Within r²SCAN + SOC + Boltzmann transport with a constant mean free path, BaAu2In2 [Pnma] (structure optimized with r2SCAN, axes chosen so that c > a > b) (remark: the same calculation in r2SCAN missed its lab check; so anisotropic that a polycrystal's value can lie far from the mean) is found to have an ordinary R_H at 295 K (H ∥ a, low-field limit, negative if electron-like) of -0.528 ×10⁻¹⁰ m³/C, an ordinary low-field Hall coefficient R_H for B ∥ b at 295 K (negative for electrons) of 6.75 ×10⁻¹⁰ m³/C, a weak-field ordinary Hall constant at 295 K for a c-axis field (positive if hole-like) of 2.05 ×10⁻¹⁰ m³/C and an ordinary R_H at 295 K (low-field limit, directional average, negative if electron-like) of 2.76 ×10⁻¹⁰ m³/C.
LaIrGe3 [I4mm] (relaxed using the r2SCAN functional) was studied in LAK + Boltzmann transport with a constant relaxation time (remark: the same calculation in r2SCAN missed its lab check on Hall coefficients for a constant mean free path), where its ordinary R_H at 295 K (H ∥ a, low-field limit, negative if electron-like) equals 3.46 ×10⁻¹⁰ m³/C, its weak-field ordinary Hall constant at 295 K for a c-axis field (positive if hole-like) equals 3.58 ×10⁻¹⁰ m³/C and its ordinary R_H at 295 K (low-field limit, directional average, negative if electron-like) equals 3.50 ×10⁻¹⁰ m³/C.
Within r²SCAN + Boltzmann transport with a constant relaxation time, YAu2Si2 [I4/mmm] (relaxed using the r2SCAN functional) (remark: this method missed its lab check on Hall coefficients for a constant mean free path) is found to have an ordinary R_H at 295 K (H ∥ a, low-field limit, negative if electron-like) of 1.90 ×10⁻¹⁰ m³/C, a weak-field ordinary Hall constant at 295 K for a c-axis field (positive if hole-like) of 0.779 ×10⁻¹⁰ m³/C and an ordinary R_H at 295 K (low-field limit, directional average, negative if electron-like) of 1.52 ×10⁻¹⁰ m³/C.
Within r²SCAN + Boltzmann transport with a constant relaxation time, Ti2CdC [P63/mmc] (r2SCAN structure) (remark: this method missed its lab check on Hall coefficients for a constant mean free path; a component's sign depends on the scattering that is assumed; so anisotropic that a polycrystal's value can lie far from the mean) is found to have an ordinary R_H at 295 K (H ∥ a, low-field limit, negative if electron-like) of 6.53 ×10⁻¹⁰ m³/C, a weak-field ordinary Hall constant at 295 K for a c-axis field (positive if hole-like) of -0.282 ×10⁻¹⁰ m³/C and an ordinary R_H at 295 K (low-field limit, directional average, negative if electron-like) of 4.26 ×10⁻¹⁰ m³/C.
YRh2Si [P63/mmc] (relaxed using the r2SCAN functional) was studied in r²SCAN + SOC + Boltzmann transport with a constant mean free path (remark: the same calculation in r2SCAN missed its lab check; a component's sign depends on the scattering that is assumed; so anisotropic that a polycrystal's value can lie far from the mean), where its ordinary R_H at 295 K (H ∥ a, low-field limit, negative if electron-like) equals 4.05 ×10⁻¹⁰ m³/C, its weak-field ordinary Hall constant at 295 K for a c-axis field (positive if hole-like) equals 6.89 ×10⁻¹⁰ m³/C and its ordinary R_H at 295 K (low-field limit, directional average, negative if electron-like) equals 4.99 ×10⁻¹⁰ m³/C.
Within HSE06 + Boltzmann transport with a constant relaxation time, HfIrGe [Pnma] (structure optimized with r2SCAN, axes chosen so that c > a > b) (remark: the same calculation in r2SCAN missed its lab check on Hall coefficients for a constant mean free path; the mean Hall coefficient's sign depends on the scattering that is assumed) is found to have an ordinary R_H at 295 K (H ∥ a, low-field limit, negative if electron-like) of 0.335 ×10⁻¹⁰ m³/C, an ordinary low-field Hall coefficient R_H for B ∥ b at 295 K (negative for electrons) of 0.678 ×10⁻¹⁰ m³/C, a weak-field ordinary Hall constant at 295 K for a c-axis field (positive if hole-like) of -0.082 ×10⁻¹⁰ m³/C and an ordinary R_H at 295 K (low-field limit, directional average, negative if electron-like) of 0.310 ×10⁻¹⁰ m³/C.
Within r²SCAN + SOC + Boltzmann transport with a constant mean free path, iridium ditelluride [C2] (structure optimized with r2SCAN, axes chosen so that c > a > b) (remark: the same calculation in r2SCAN missed its lab check; without dispersion, so weakly bound layers or chains may lie too far apart; the mean Hall coefficient's sign depends on the scattering that is assumed; so anisotropic that a polycrystal's value can lie far from the mean) is found to have an ordinary R_H at 295 K (low-field limit, directional average, negative if electron-like) of 4.96 ×10⁻¹⁰ m³/C.
Within r²SCAN + SOC + Boltzmann transport with a constant mean free path, HfRh3 [Pm-3m] (relaxed using the r2SCAN functional) (remark: the same calculation in r2SCAN missed its lab check) is found to have a normal Hall coefficient at 295 K (low field, negative for n-type conduction) of 1.41 ×10⁻¹⁰ m³/C.